Calculated properties

MgO [Fm-3m], P on O's site, charge -1
functional: r²SCAN + T-matrix
remark: not checked against measurements; the defect's scattering is probably a little low; a charged defect's resonance can depend on the cell's size
first (lowest) phonon-scattering resonance frequency, from phase shifts, whether sharp or broad: 6.0 THz

wurtzite gallium nitride [P6₃mc], Cu on the Ga site, net charge: -1, unpaired electrons: 1
functional: r²SCAN + T-matrix
remark: not checked against measurements; the defect's scattering is probably a little low; a charged defect's resonance can depend on the cell's size; leaves out scattering by the defect's spin or reorientation
first (lowest) phonon-scattering resonance frequency, from phase shifts, whether sharp or broad: 2.6 THz

bixbyite indium oxide, B on the In site, In site with C2 symmetry, neutral charge state, off-site B resembling an interstitial-vacancy pair
functional: r²SCAN + T-matrix
remark: not checked against measurements
first (lowest) phonon-scattering resonance frequency, from phase shifts, whether sharp or broad: 2.1 THz

indium gallium zinc oxide [R3m], Er on the In site, ordered host, defect in charge state 0
functional: HSE06 (partly with r²SCAN force constants) + T-matrix
remark: not checked against measurements; the real, disordered material conducts heat much less well
first (lowest) phonon-scattering resonance frequency, from phase shifts, whether sharp or broad: 1.9 THz

diamond cubic silicon, substitutional vanadium, q = -1, 2 unpaired spins
functional: HSE06 (partly with r²SCAN force constants) + T-matrix
remark: not checked against measurements; leaves out scattering by the defect's spin or reorientation; from a small supercell, whose images affect the defect strongly
first (lowest) phonon-scattering resonance frequency, from phase shifts, whether sharp or broad: 3.0 THz

alpha-gallium oxide, Zn on the Ga site, q = +1, 2 unpaired spins
functional: PBEsol (partly with r²SCAN force constants) + T-matrix
remark: not checked against measurements; the defect's scattering is probably a little low; a charged defect's resonance can depend on the cell's size; leaves out scattering by the defect's spin or reorientation; the change in the bonds probably reaches beyond the atoms calculated; sensitive to a small gap between the defect's levels
first (lowest) phonon-scattering resonance frequency, from phase shifts, whether sharp or broad: 3.9 THz

wurtzite AlN [P63mc], Mn on Al's site, charge +2, 2 unpaired electrons
functional: HSE06 (partly with r²SCAN force constants) + T-matrix
remark: not checked against measurements; the defect's scattering is probably a little low; a charged defect's resonance can depend on the cell's size; leaves out scattering by the defect's spin or reorientation
first (lowest) phonon-scattering resonance frequency, from phase shifts, whether sharp or broad: 6.7 THz

zincblende gallium arsenide, Au on the Ga site, neutral defect with 2 unpaired electrons
functional: r²SCAN + T-matrix
remark: not checked against measurements; leaves out scattering by the defect's spin or reorientation; rough, as its electronic state depends on the k-points; sensitive to a small gap between the defect's levels
first (lowest) phonon-scattering resonance frequency, from phase shifts, whether sharp or broad: 1.3 THz

cubic indium arsenide [F4̄3m], Ti on the In site, defect charge of +1
functional: HSE06 (partly with r²SCAN force constants) + T-matrix
remark: not checked against measurements; the defect's scattering is probably a little low; a charged defect's resonance can depend on the cell's size
first (lowest) phonon-scattering resonance frequency, from phase shifts, whether sharp or broad: 2.0 THz

rutile SnO2 [P42/mnm], N on O's site, neutral, 1 unpaired electron
functional: PBEsol (partly with r²SCAN force constants) + T-matrix
remark: not checked against measurements; leaves out scattering by the defect's spin or reorientation
first (lowest) phonon-scattering resonance frequency, from phase shifts, whether sharp or broad: 6.9 THz

zincblende gallium antimonide, Si on the Ga site, defect charge of +1
functional: PBEsol (partly with r²SCAN force constants) + T-matrix
remark: not checked against measurements; the defect's scattering is probably a little low; a charged defect's resonance can depend on the cell's size; the host's gap nearly or wholly closes in this functional
first (lowest) phonon-scattering resonance frequency, from phase shifts, whether sharp or broad: 2.4 THz

zinc-blende BP [F-43m], Ga on B's site, neutral
functional: PBEsol (partly with r²SCAN force constants) + T-matrix
remark: not checked against measurements
first (lowest) phonon-scattering resonance frequency, from phase shifts, whether sharp or broad: 4.6 THz

4H-silicon carbide [P6₃mc], Nb on the C site, 4H, C(k) site, q = +2, 1 unpaired e⁻, off-center Nb
functional: r²SCAN + T-matrix
remark: not checked against measurements; the defect's scattering is probably a little low; a charged defect's resonance can depend on the cell's size; leaves out scattering by the defect's spin or reorientation
first (lowest) phonon-scattering resonance frequency, from phase shifts, whether sharp or broad: 4.5 THz

alpha-alumina [R3̄c], As on the O site, charge state +5, As relaxed off-center, resembling an interstitial–vacancy pair
functional: r²SCAN + T-matrix
remark: not checked against measurements; the defect's scattering is probably a little low; a charged defect's resonance can depend on the cell's size
first (lowest) phonon-scattering resonance frequency, from phase shifts, whether sharp or broad: 1.8 THz

zincblende GeSi [F4̄3m], W on the Si site, ordered approximant, q = -1 defect with 1 unpaired e⁻
functional: HSE06 (partly with r²SCAN force constants) + T-matrix
remark: not checked against measurements; leaves out scattering by the defect's spin or reorientation; from a small supercell, whose images affect the defect strongly; the real, disordered material conducts heat much less well; the force constants are rough
first (lowest) phonon-scattering resonance frequency, from phase shifts, whether sharp or broad: 2.1 THz

wurtzite BeO [P63mc], H on O's site, charge +1
functional: HSE06 (partly with r²SCAN force constants) + T-matrix
remark: not checked against measurements; the defect's scattering is probably a little low; a charged defect's resonance can depend on the cell's size
first (lowest) phonon-scattering resonance frequency, from phase shifts, whether sharp or broad: 6.2 THz

monoclinic hafnium oxide [P2₁/c], H on the O site, +1 charged defect at the triply coordinated oxygen position
functional: HSE06 (partly with r²SCAN force constants) + T-matrix
remark: not checked against measurements; the defect's scattering is probably a little low; a charged defect's resonance can depend on the cell's size; the host's anharmonic force constants fit less well than usual
first (lowest) phonon-scattering resonance frequency, from phase shifts, whether sharp or broad: 8.2 THz

diamond (carbon), substitutional Au, q = -1, 2 unpaired spins
functional: r²SCAN + T-matrix
remark: not checked against measurements; leaves out scattering by the defect's spin or reorientation; rough, as its spin state depends on the k-points
first (lowest) phonon-scattering resonance frequency, from phase shifts, whether sharp or broad: 3.2 THz

c-boron nitride, O on the N site, defect charge of +1
functional: HSE06 (partly with r²SCAN force constants) + T-matrix
remark: not checked against measurements; the defect's scattering is probably a little low; a charged defect's resonance can depend on the cell's size
first (lowest) phonon-scattering resonance frequency, from phase shifts, whether sharp or broad: 18 THz

B3 aluminum phosphide, H on the P site, defect charge +2, H relaxes away from the ideal site
functional: PBEsol (partly with r²SCAN force constants) + T-matrix
remark: not checked against measurements; the defect's scattering is probably a little low; a charged defect's resonance can depend on the cell's size
first (lowest) phonon-scattering resonance frequency, from phase shifts, whether sharp or broad: 6.3 THz

diamond-cubic germanium [Fd3̄m], substitutional Li, q = -1, 2 unpaired spins
functional: PBEsol (partly with r²SCAN force constants) + T-matrix
remark: not checked against measurements; leaves out scattering by the defect's spin or reorientation; rough, as its electronic state depends on the k-points; the host's gap nearly or wholly closes in this functional; rough, as an atom is too loosely held to be harmonic
first (lowest) phonon-scattering resonance frequency, from phase shifts, whether sharp or broad: 1.2 THz

monoclinic zirconia, As on the O site, As relaxed away from the three-coordinate oxygen site, resembling a vacancy–interstitial complex, +5 charge state
functional: PBEsol (partly with r²SCAN force constants) + T-matrix
remark: not checked against measurements; the defect's scattering is probably a little low; a charged defect's resonance can depend on the cell's size; the host's anharmonic force constants fit less well than usual
first (lowest) phonon-scattering resonance frequency, from phase shifts, whether sharp or broad: 1.9 THz